When As1 Cu1 O1 Sm1 [No. 129] is calculated with r2SCAN+rVV10, the formation energy is -1.92 eV/atom.

We ran Boltzmann equation in r2SCAN+U on the platinum titanium oxide Pt₂TiO₆ [No. 162] (temperature: 300) and found that its mean lattice thermal conductivity in r2SCAN+U at 300 K is 29.0 W/(m K), its lattice thermal conductivity in its worst direction at 300 K by the Boltzmann equation in r2SCAN+U is 20.84 W/(m K), its ratio of the best direction's lattice thermal conductivity to the worst's at 300 K by the Boltzmann equation in r2SCAN+U is 1.59, its mean width of the phonons, as a share of their frequency, at 300 K by the Boltzmann equation in r2SCAN+U is 0.85 % and its share of the lattice thermal conductivity that is tunnelling between modes at 300 K by the Boltzmann equation in r2SCAN+U is 1.37 %.

We ran HSE06 on Cs4ZnSnSb2Te2 [Pccm] and found that its formation energy is -0.75 eV/atom.

We ran r2SCAN+rVV10 on Ca1 F18 N1 O1 P3 [No. 1] and found that its shear modulus is 8 GPa and its Young's modulus is 21 GPa.

We ran r2SCAN on Ge1 Mn1 O4 [No. 31] and found that its calculated band gap is 1.47 eV.

We ran r2SCAN+rVV10 on the indium tin tantalum oxide In₂SnTa₂O₆ [No. 63] and found that its magnetic moment is 0.00 μB/atom.

When the thallium niobium sulfide TlNbS₃ [No. 14] is calculated with HSE06, the calculated least direct gap is 0.96 eV.

We ran r2SCAN on the aluminum rhodium oxide Al₄Rh₂O₉ [No. 165] (temperature: 300, grain: 200) and found that its lattice thermal conductivity in its best direction at 300 K by the Boltzmann equation in r2SCAN is 25.73 W/(m K), its mean lattice thermal conductivity with one isotope of each element at 300 K by the Boltzmann equation in r2SCAN is 25.49 W/(m K), its share of the heat-carrying phonons' scattering that is by four-phonon collisions at 300 K by the Boltzmann equation in r2SCAN is 1.7 %, its free path beyond which half of the heat is carried at 300 K by the Boltzmann equation in r2SCAN is 128.3 nm, its lattice thermal conductivity along a at 300 K by the Boltzmann equation in r2SCAN is 25.73 W/(m K) and its lattice thermal conductivity along b at 300 K by the Boltzmann equation in r2SCAN is 25.73 W/(m K).

We ran HSE06 on the aluminum rhodium oxide AlRhO₃ [No. 12] and found that its lattice thermal conductivity along a at 300 K by the Boltzmann equation in HSE06 is 44.14 W/(m K), its lattice thermal conductivity along b at 300 K by the Boltzmann equation in HSE06 is 108.28 W/(m K), its lattice thermal conductivity along c at 300 K by the Boltzmann equation in HSE06 is 49.35 W/(m K), its free path beyond which half of the heat is carried at 300 K by the Boltzmann equation in HSE06 is 132.2 nm, its mean lattice thermal conductivity with one isotope of each element at 300 K by the Boltzmann equation in HSE06 is 68.55 W/(m K) and its share of the heat-carrying phonons' scattering that is by four-phonon collisions at 300 K by the Boltzmann equation in HSE06 is 2.8 %.

When β-Mg3As2 [P-3m1] (temperature: 900, bands: hse06, carriers: electrons, doping: 19) is calculated with r2SCAN's bands fitted to HSE06's (with spin-orbit coupling), the band gap of the bands used, in HSE06 with spin-orbit coupling is 1.49 eV.

When PdCr2F8 [P-1] (temperature: 300) is calculated with HSE06, the share of the heat-carrying phonons' scattering that is by four-phonon collisions at 300 K by the Boltzmann equation in HSE06 is 17.0 % and the free path beyond which half of the heat is carried at 300 K by the Boltzmann equation in HSE06 is 19.0 nm.

We ran r2SCAN, from the optical spectrum on ZnAl₅ intermetallic [No. 194] and found that its plasma energy of the free electrons is 9.13 eV.

When BaCu2Bi2 [I4/mmm] is calculated with r2SCAN+rVV10, the magnetic moment is 0.00 μB/atom.

When the calcium tantalum niobium oxide CaTaNbO₄ [No. 28] (temperature: 300, mass of: Ta, mass: 93.0) is calculated with Boltzmann equation in PET-MAD, on a structure that the potential relaxed and DFT didn't, with Ta's mass set to 93, the mean lattice thermal conductivity at 300 K by the Boltzmann equation in a learned potential, with one element's mass changed is 21.76 W/(m K), the mean lattice thermal conductivity with one isotope of each element at 300 K by the Boltzmann equation in a learned potential, with one element's mass changed is 22.00 W/(m K), the mean width of the phonons, as a share of their frequency, at 300 K by the Boltzmann equation in a learned potential, with one element's mass changed is 0.60 %, the share of the lattice thermal conductivity that is tunnelling between modes at 300 K by the Boltzmann equation in a learned potential, with one element's mass changed is 1.54 %, the share of the heat-carrying phonons' scattering that is by four-phonon collisions at 300 K by the Boltzmann equation in a learned potential, with one element's mass changed is 3.8 % and the free path beyond which half of the heat is carried at 300 K by the Boltzmann equation in a learned potential, with one element's mass changed is 71.2 nm.

We ran linear response in r2SCAN on the lithium scandium oxide LiSc₂O₃ [No. 65] and found that its electron-phonon coupling λ is 0.46.

We ran r2SCAN on the zinc tantalum nitride Zn₂TaN₃ [No. 44] and found that its calculated least direct gap is 2.50 eV.